Computed values

PbSn3Te3Se [Amm2] was studied in SG4 (remark: doubtful: the cell and its end members may not have kept one structure), where its mixing energy relative to PbSn3Te4 and PbSn3Se4 in the Cmmm structure equals 7.524 meV atom⁻¹.